First-principles data

- Co4NiRh (#174), double counting: fixed, bands: r2scan, kelvin: 600: r²SCAN+DMFT at 600 K with a fixed double counting, paramagnetic band gap of the paramagnetic state from DMFT 0.0 eV, largest long-lived local moment of the paramagnet along a single axis from dynamical mean-field theory 0.70 Bohr magnetons, largest DMFT instantaneous local moment m_inst along the spin quantisation axis 1.60 Bohr magnetons
- BaVO3 (Pm-3m), double counting: following, bands: pbesol, kelvin: 600: PBEsol+DMFT at 600 K, paramagnetic band gap of the paramagnetic state from DMFT 0.0 eV, m*/m_band (DMFT) 1.70, electronic specific heat coefficient γ per formula unit from dynamical mean-field theory 8.8 mJ/(mol K²), largest long-lived local moment of the paramagnet along a single axis from dynamical mean-field theory 0.45 Bohr magnetons, largest DMFT instantaneous local moment m_inst along the spin quantisation axis 1.60 Bohr magnetons
- Ru2O5 (Pnma), double counting: following, bands: r2scan, kelvin: 600: r²SCAN+DMFT at 600 K, paramagnetic band gap of the paramagnetic state from DMFT 0.0 eV
- Co3Ga (#194), double counting: fixed, bands: pbesol, kelvin: 600: PBEsol+DMFT at 600 K with a fixed double counting, paramagnetic band gap of the paramagnetic state from DMFT 0.0 eV, m*/m_band (DMFT) 2.18, electronic specific heat coefficient γ per formula unit from dynamical mean-field theory 46.4 mJ/(mol K²), largest long-lived local moment of the paramagnet along a single axis from dynamical mean-field theory 0.70 Bohr magnetons, largest DMFT instantaneous local moment m_inst along the spin quantisation axis 1.56 Bohr magnetons
- Ti2V5Al (#123), double counting: fixed, bands: pbesol, kelvin: 600: PBEsol+DMFT at 600 K with a fixed double counting, paramagnetic band gap of the paramagnetic state from DMFT 0.0 eV, m*/m_band (DMFT) 1.40, electronic specific heat coefficient γ per formula unit from dynamical mean-field theory 40.9 mJ/(mol K²), largest long-lived local moment of the paramagnet along a single axis from dynamical mean-field theory 0.56 Bohr magnetons, largest DMFT instantaneous local moment m_inst along the spin quantisation axis 2.02 Bohr magnetons
- Cr3TeSe2 (#194): PBEsol+DMFT at 600 K with a fixed double counting, paramagnetic band gap of the paramagnetic state from DMFT 0.0 eV, largest DMFT instantaneous local moment m_inst along the spin quantisation axis 4.36 Bohr magnetons, largest long-lived local moment of the paramagnet along a single axis from dynamical mean-field theory 4.27 Bohr magnetons
- MnPdAl (P63/mmc), double counting: fixed, kelvin: 600: PBEsol+DMFT at 600 K with a fixed double counting, paramagnetic band gap of the paramagnetic state from DMFT 0.0 eV, largest long-lived local moment of the paramagnet along a single axis from dynamical mean-field theory 3.70 Bohr magnetons, largest DMFT instantaneous local moment m_inst along the spin quantisation axis 3.78 Bohr magnetons
- HfNbFe3Rh (#186): r²SCAN+DMFT at 600 K with a fixed double counting, paramagnetic band gap of the paramagnetic state from DMFT 0.0 eV, largest DMFT instantaneous local moment m_inst along the spin quantisation axis 1.97 Bohr magnetons, largest long-lived local moment of the paramagnet along a single axis from dynamical mean-field theory 0.73 Bohr magnetons
- BaFeCoAs2 (I-4m2), double counting: fixed, bands: r2scan, kelvin: 600: r²SCAN+DMFT at 600 K with a fixed double counting, paramagnetic band gap of the paramagnetic state from DMFT 0.0 eV, largest long-lived local moment of the paramagnet along a single axis from dynamical mean-field theory 0.71 Bohr magnetons, largest DMFT instantaneous local moment m_inst along the spin quantisation axis 2.04 Bohr magnetons
- Cr3Al2Ge (#164), double counting: fixed, bands: r2scan, kelvin: 600: r²SCAN+DMFT at 600 K with a fixed double counting, paramagnetic band gap of the paramagnetic state from DMFT 0.0 eV, DMFT local moment m_loc on long timescales 2.70 Bohr magnetons, instantaneous on-site magnetic moment m_inst (DMFT) 3.14 Bohr magnetons
- AcFe2Ge2 (#139), double counting: fixed, bands: r2scan, kelvin: 600: r²SCAN+DMFT at 600 K with a fixed double counting, paramagnetic band gap of the paramagnetic state from DMFT 0.0 eV, m*/m_band (DMFT) 1.44, electronic specific heat coefficient γ per formula unit from dynamical mean-field theory 9.7 mJ/(mol K²), largest long-lived local moment of the paramagnet along a single axis from dynamical mean-field theory 0.34 Bohr magnetons, largest DMFT instantaneous local moment m_inst along the spin quantisation axis 1.78 Bohr magnetons
- HfTi2Co4Sn2Sb (#44), double counting: fixed, bands: r2scan, kelvin: 600: r²SCAN+DMFT at 600 K with a fixed double counting, paramagnetic band gap of the paramagnetic state from DMFT 0.0 eV, largest long-lived local moment of the paramagnet along a single axis from dynamical mean-field theory 0.67 Bohr magnetons, largest DMFT instantaneous local moment m_inst along the spin quantisation axis 1.58 Bohr magnetons